At the DD-PBE0 on HSE06 geometries level, an iron substitutional on gallium complexed with an arsenic substitutional on nitrogen in wurtzite GaN (charge +1, spin 2, about C3v symmetry, nucleus: Ga with 4 N at 1.92 to 1.98 Å, 2.85 Å from the atom with the most spin, mean of 3 alike) (remark: may be spin-contaminated; the sign means little, as η is near 1) shows a ⁶⁹Ga quadrupolar coupling constant CQ of 14.7 MHz.